WC predicts that silver(I) sulfide (C2/m) (fixed In2S cell) has a density of states within about 0.2 eV of the Fermi level of 0.155 states/eV per atom.

OFR2 gives TiSiP (P4/nmm) (uniaxial strain ε = +1.5% along [110]) a density of states within about 0.2 eV of the Fermi level of 0.363 states/eV per atom.

DFT (LDA) gives WHf2S4Se2 (P3m1) a density of states within about 0.2 eV of the Fermi level of 0.246 states/eV per atom.

DFT-PBEsol gives U2CoC2 (I4/mmm) a density of states within about 0.2 eV of the Fermi level of 1.372 states/eV per atom, an elastic constant C11 of 231.7 GPa, an elastic constant C12 of 215.8 GPa, an elastic constant C13 of 88.72 GPa and an elastic constant C44 of -8.55 GPa.